Simulation summary

Crystal; Space group; Theory; Remark; Mixing enthalpy with respect to P31m Sc3Ga5BAl3N12 and P31m Sc3In5BAl3N12 [meV/atom]
trigonal Sc3In3Ga2BAl3N12; P3, no. 143; BLYP; doubtful: it includes the strain energy of another functional's geometry; 10.21
trigonal Sc3In4GaBAl3N12; P3, no. 143; DFT-HSE06; doubtful: it includes the strain energy of another functional's geometry; -6.092